Calculated properties

## Nb2Si3V2 (space group C2/m)
DFT (LDA) results
average DOS within approximately ±0.2 eV of the Fermi level: 0.667 states/eV per atom

## Sn4Pb2STe5 (space group P3m1), +3% uniaxial strain along [11-20], other dimensions held
MACE-MPA-0 (machine-learned potential) results
ΔE vs. the undeformed cell: 3.683 meV atom⁻¹
uniaxial stress (tension positive): 1.443 GPa

## Ce2AgAuSn2 (space group P3m1)
hybrid DFT (HSE06) results
average DOS within approximately ±0.2 eV of the Fermi level: 0.090 states/eV per atom
spin polarisation in the vicinity of the Fermi level: 57.56 %
largest local spin magnetic moment μ_spin: 0.993 μB

## CdO8S2Sr (space group R-3)
hybrid DFT (HSE06) results
calculated band gap: 6.48 eV